Within r2SCAN+D3(BJ), rhombohedral MoTiS₄ (R3m, rhombohedral) (-2.4% uniaxial strain along [1-100], other dimensions held) is found to have a mean density of states in a window of roughly ±0.2 eV centred on EF of 0.229 states/eV per atom, an E_strain of 6.637 meV atom⁻¹ and a tension-positive uniaxial stress of -4.988 GPa. rhombohedral Au₆Nb₂Ta (R3̄m, rhombohedral) (at 8 GPa) was studied in r2SCAN+SOC, where its mean density of states in a window of roughly ±0.2 eV centred on EF equals 0.265 states/eV per atom. Within PBEsol, orthorhombic Cu₃Pt (Cmmm, orthorhombic) is found to have a mean density of states in a window of roughly ±0.2 eV centred on EF of 0.342 states/eV per atom, an average electron speed at the Fermi level of 6.837 10⁵ m/s, an arithmetic mean of the Voigt and Reuss shear moduli of 68.24 GPa, a polycrystalline Young's modulus (Hill) of 183.5 GPa, a polycrystalline Poisson's ratio ν (Hill average) of 0.344 and a polycrystalline longitudinal sound velocity of 4.726 km s⁻¹. Within PBEsol, trigonal B₃N₂As (P3m1, trigonal) is found to have a mean density of states in a window of roughly ±0.2 eV centred on EF of 0.104 states/eV per atom, a polarization-averaged intraband plasma energy of 4.540 eV, an unscreened plasma energy in the basal plane of 4.902 eV, an intraband plasma energy for polarisation parallel to the c axis of 3.711 eV, a direction-averaged resistivity scaling figure of merit (ρ0λ) of 19.34 10⁻¹⁶ Ω m² and a resistivity–mean free path product in the basal plane of 17.15 10⁻¹⁶ Ω m². cubic perovskite SrFeO3 (Pm-3m) (+3% biaxial strain in the (110) plane, other dimensions held) was studied in r2SCAN+rVV10, where its mean density of states in a window of roughly ±0.2 eV centred on EF equals 0.138 states/eV per atom, its spin polarisation near the Fermi level equals 50.74 % and its max. atomic spin moment ms equals 3.462 Bohr magnetons. Measurements on unstrained SrFeO3 (cubic perovskite, Pm-3m) find an ordered moment of 2.7 μB (for Fe, spiral order, near-stoichiometric oxygen). Hg2GeSnBi4 (I-4) was studied in LDA, where its mean density of states in a window of roughly ±0.2 eV centred on EF equals 0.211 states/eV per atom. Within LDA (VWN), hexagonal Ag₂Zn₃Sr (P6/mmm, hexagonal) (on the lattice of SrAu3Ag2) is found to have a mean density of states in a window of roughly ±0.2 eV centred on EF of 0.483 states/eV per atom. Within r2SCAN-L, tetragonal Sn₂ZnLu (P4/nmm, tetragonal) is found to have a mean density of states in a window of roughly ±0.2 eV centred on EF of 0.400 states/eV per atom. WC-type NbN (P-6m2) (-3% uniaxial strain along [11-20]) was studied in AM05, where its mean density of states in a window of roughly ±0.2 eV centred on EF equals 0.106 states/eV per atom, its E_strain equals 16.67 meV atom⁻¹ and its tension-positive uniaxial stress equals -17.40 GPa. Y2ZrN3 (P-3m1) (at 8 GPa) was studied in r2SCAN+D3(BJ), where its mean density of states in a window of roughly ±0.2 eV centred on EF equals 0.175 states/eV per atom. orthorhombic ZrGe (Cmcm, orthorhombic) was studied in LDA, where its mean density of states in a window of roughly ±0.2 eV centred on EF equals 0.319 states/eV per atom, its average electron speed at the Fermi level equals 4.120 10⁵ m/s and its relative energy vs. the Fm3̄m polymorph equals -78.70 meV atom⁻¹. tetragonal Al₃CoAg₂ (P4/mmm, tetragonal) (on the lattice of Ir2CoAl3) was studied in r2SCAN+rVV10, where its mean density of states in a window of roughly ±0.2 eV centred on EF equals 0.399 states/eV per atom.